crystal, symmetry, method, bulk modulus [GPa]
tetragonal ZrSiO, #129, MACE-MPA-0 (machine-learned potential), 212